Simulation summary

Within LAK on r2SCAN geometries, an O atom (bonded to 1 In and 2 Ga; 2.86 Å from the defect) at an O vacancy holding one H (charge +1; as H on metal; the missing O was bonded to 3 Ga; nearest metals Ga at 1.7 Å, Ga at 1.9 Å, Ga at 2.2 Å, In at 3.2 Å and Ga at 3.7 Å) in a-In-Ga-O (cation ratio In:Ga = 1:2) (remark: such values missed their lab check; a learned potential made the glass; includes a lasting rearrangement of the glass) is found to have a ¹⁷O quadrupole coupling constant (C_Q) of 4.35 MHz.
Within r2SCAN meta-GGA, an O atom (bonded to 4 In at 2.11 to 2.27 Å) in amorphous In-Zn oxide (In:Zn = 2:1) (defect-free, quenched sample 6) (remark: such values missed their lab check; a learned potential made the glass) is found to have a ¹⁷O quadrupole coupling constant (C_Q) of 0.78 MHz and an asymmetry parameter η of the electric field gradient tensor of 0.79.
Within HSE06 on r2SCAN geometries, an O atom (bonded to 1 In and 3 Zn; 3.22 Å from the defect) at an O vacancy (charge 0; the missing O was bonded to 1 In and 3 Zn; nearest metals Zn at 1.7 Å, Zn at 1.7 Å, Zn at 1.7 Å, In at 2.5 Å and In at 3.4 Å) in a-In-Zn-O (cation ratio In:Zn = 1:5) (remark: such values missed their lab check; a learned potential made the glass) is found to have a ¹⁷O quadrupole coupling constant (C_Q) of 4.25 MHz.
Within LAK on r2SCAN geometries, an O atom (bonded to 2 In and 2 Zn; 2.90 Å from the defect) at interstitial H (charge +1; as a hydroxyl; nearest metals Zn at 2.5 Å, Zn at 2.5 Å, Zn at 2.5 Å, In at 2.7 Å and In at 2.8 Å) in a-In-Zn-O (cation ratio In:Zn = 1:1) (remark: such values missed their lab check; a learned potential made the glass; includes a lasting rearrangement of the glass) is found to have a ¹⁷O quadrupole coupling constant (C_Q) of 1.44 MHz.
An O atom (bonded to 2 Ga and 1 Zn; 2.72 Å from the defect) at an O vacancy holding one H (charge -1; as H on metal; the missing O was bonded to 1 Ga and 3 Zn; nearest metals Ga at 1.8 Å, Zn at 2.0 Å, Zn at 2.0 Å, Zn at 2.6 Å and In at 3.3 Å) in amorphous In-Ga-Zn oxide (In:Ga:Zn = 1:3:6) was studied in LAK on r2SCAN geometries (remark: such values missed their lab check; a learned potential made the glass; it may ionize in a larger cell; metals trap two of the electrons, and in HSE06 such forms are almost never as stable as charge +1), where its ¹⁷O quadrupole coupling constant (C_Q) equals 4.03 MHz.
Within LAK on r2SCAN geometries, an O atom (bonded to 1 In, 1 Ga and 1 Zn; 3.35 Å from the defect) at an O vacancy with one H 2.1 Å away (charge -1; as H on metal; the missing O was bonded to 1 Ga and 3 Zn; the metals nearest to the vacant site are Ga at 1.5 Å, Zn at 1.7 Å, Zn at 1.8 Å, Zn at 2.0 Å and Zn at 3.3 Å) in a-InGaZnO (In:Ga:Zn = 1:1:2) (remark: such values missed their lab check; a learned potential made the glass; it may ionize in a larger cell; metals trap two of the electrons, and in HSE06 such forms are almost never as stable as charge +1) is found to have a ¹⁷O quadrupole coupling constant (C_Q) of 5.18 MHz.
An O atom (bonded to 2 In and 1 Ga; 2.71 Å from the defect) at an O vacancy holding one H (charge -1; as H on metal; the missing O was bonded to 4 In; nearest metals In at 2.1 Å, In at 2.2 Å, In at 2.3 Å, In at 2.4 Å and Ga at 2.7 Å) in a-In-Ga-O (cation ratio In:Ga = 2:1) was studied in HSE06 on r2SCAN geometries (remark: such values missed their lab check; a learned potential made the glass; it may ionize in a larger cell; metals trap two of the electrons, and in HSE06 such forms are almost never as stable as charge +1), where its ¹⁷O quadrupole coupling constant (C_Q) equals 6.02 MHz.
An O atom (bonded to 2 Ga and 1 Zn; 3.02 Å from the defect) at an O vacancy (charge 0; the missing O was bonded to 1 In and 2 Ga; nearest metals Ga at 1.8 Å, In at 1.8 Å, Ga at 2.6 Å, Ga at 3.3 Å and Ga at 3.3 Å) in amorphous In-Ga-Zn oxide (In:Ga:Zn = 1:4:1) was studied in r2SCAN meta-GGA (remark: such values missed their lab check; a learned potential made the glass), where its ¹⁷O quadrupole coupling constant (C_Q) equals 4.43 MHz and its asymmetry parameter η of the electric field gradient tensor equals 0.64.
Within LAK on r2SCAN geometries, an O atom (bonded to 2 Ga and 1 Zn; 2.76 Å from the defect) at interstitial H (charge -1; as a hydroxyl; nearest metals Ga at 2.4 Å, Ga at 2.5 Å, Ga at 2.6 Å, Ga at 2.6 Å and Ga at 2.9 Å) in a-Ga-Zn-O (cation ratio Ga:Zn = 5:1) (remark: such values missed their lab check; a learned potential made the glass; metals trap two of the electrons; includes a lasting rearrangement of the glass) is found to have a ¹⁷O quadrupole coupling constant (C_Q) of -3.46 MHz.
An O atom (bonded to 1 In and 2 Ga; 2.77 Å from the defect) at an O vacancy (charge 0; the missing O was bonded to 1 In and 2 Ga; nearest metals Ga at 1.6 Å, Ga at 1.6 Å, In at 2.3 Å, Ga at 3.5 Å and Ga at 3.8 Å) in a-InGaZnO (In:Ga:Zn = 2:3:1) was studied in r2SCAN meta-GGA (remark: such values missed their lab check; a learned potential made the glass; the sign means little, as η is near 1), where its ¹⁷O quadrupole coupling constant (C_Q) equals 4.20 MHz and its asymmetry parameter η of the electric field gradient tensor equals 0.91.
An O atom (bonded to 3 In and 1 Zn; 3.80 Å from the defect) at interstitial H (charge -1; as a hydroxyl; nearest metals In at 2.7 Å, In at 2.8 Å, Zn at 2.9 Å, In at 3.2 Å and In at 3.3 Å) in a-InGaZnO (In:Ga:Zn = 10:1:1) was studied in r2SCAN meta-GGA (remark: such values missed their lab check; a learned potential made the glass; it may ionize in a larger cell; metals trap two of the electrons, and in HSE06 such forms are almost never as stable as charge +1; the sign means little, as η is near 1), where its ¹⁷O quadrupole coupling constant (C_Q) equals 1.68 MHz and its asymmetry parameter η of the electric field gradient tensor equals 0.96.
Within LAK on r2SCAN geometries, an O atom (bonded to 2 In and 2 Ga; 2.78 Å from the defect) at an O vacancy (charge +2; the missing O was bonded to 2 Ga and 1 Zn; nearest metals Zn at 2.1 Å, Ga at 2.4 Å, Zn at 2.9 Å, Ga at 2.9 Å and In at 3.1 Å) in InGaZnO4 in the amorphous state (remark: such values missed their lab check; a learned potential made the glass; the sign means little, as η is near 1) is found to have a ¹⁷O quadrupole coupling constant (C_Q) of -3.31 MHz.
An O atom (bonded to 1 In, 1 Ga and 1 Zn at 1.83 to 2.08 Å) in a-InGaZnO (In:Ga:Zn = 2:1:3) (pristine structure from quench run 3) was studied in HSE06 on r2SCAN geometries (remark: such values missed their lab check; a learned potential made the glass), where its ¹⁷O quadrupole coupling constant (C_Q) equals 3.52 MHz.
An O atom (bonded to 4 In; 2.46 Å from the defect) at interstitial H (charge -1; as H on metal; nearest metals In at 1.9 Å, In at 2.0 Å, In at 2.9 Å, In at 3.3 Å and In at 3.4 Å) in In2O3 in the amorphous state was studied in HSE06 on r2SCAN geometries (remark: such values missed their lab check; a learned potential made the glass; the structure isn't a minimum in HSE06; usually not the lowest form at this charge), where its ¹⁷O quadrupole coupling constant (C_Q) equals 1.90 MHz.
Within LAK on r2SCAN geometries, an O atom (bonded to 2 In, 1 Ga and 1 Zn; 2.57 Å from the defect) at an O vacancy holding one H (charge -1; as H on metal; the missing O was bonded to 1 In, 1 Ga and 1 Zn; nearest metals Ga at 1.5 Å, In at 1.9 Å, Zn at 2.4 Å, Ga at 3.4 Å and Ga at 3.6 Å) in a-InGaZnO (In:Ga:Zn = 2:1:1) (remark: such values missed their lab check; a learned potential made the glass; it may ionize in a larger cell; metals trap two of the electrons, and in HSE06 such forms are almost never as stable as charge +1) is found to have a ¹⁷O quadrupole coupling constant (C_Q) of -2.27 MHz.
Within r2SCAN meta-GGA, an O atom (bonded to 2 In, 1 Ga and 1 Zn; 3.28 Å from the defect) at an O vacancy (charge 0; the missing O was bonded to 2 In and 2 Zn; nearest metals In at 1.6 Å, In at 1.9 Å, Zn at 2.3 Å, Zn at 2.7 Å and Zn at 2.9 Å) in amorphous In-Ga-Zn oxide (In:Ga:Zn = 5:1:6) (remark: such values missed their lab check; a learned potential made the glass) is found to have a ¹⁷O quadrupole coupling constant (C_Q) of 3.38 MHz and an asymmetry parameter η of the electric field gradient tensor of 0.67.